r2SCAN with HSE06 band edges gives an Al-on-Si antisite in hexagonal Al4SiC4 (in the growth that favours it most) a defect formation energy at the valence band maximum (q = 0) of 0.91 eV and a defect formation energy at the valence band maximum (q = -1) of 1.00 eV.

HSE06 gives interstitial H in wurtzite ZnO (P63mc) a net magnetic moment of the defect with charge +1 of 0 μ_B.